Computed values

Task: estimate the DD-PBE0 on HSE06 geometries result for the N–vacancy complex (NO–VO) in wurtzite ZnO (P63mc, No. 186) (charge 0, spin 1/2, about Cs symmetry, nucleus: Zn with 3 O at 1.94 to 1.95 Å, with the most spin, mean of 2 alike) (remark: this charge is never the stable one; the isotropic part lacks core polarization).
Answer: ⁶⁷Zn Fermi contact parameter a 105 MHz and ⁶⁷Zn anisotropic hyperfine constant b (A∥ = a + 2b) 6.39 MHz

Q: What does DD-PBE0 on HSE06 geometries give for the Hf–vacancy complex (HfIn–VIn) in InGaZnO4 (P2/m, No. 10) (Ga and Zn ordered in rows, charge -1, spin 1/2, on the In site with 6 O at a mean 2.19 Å and the In site with 6 O at a mean 2.19 Å, about C1 symmetry, nucleus: Zn with 5 O at 1.97 to 2.20 Å, 2.02 Å from the atom with the most spin) (remark: the isotropic part lacks core polarization)?
A: The ⁶⁷Zn Fermi contact parameter a is -17.5 MHz and the ⁶⁷Zn anisotropic hyperfine constant b (A∥ = a + 2b) is 1.96 MHz.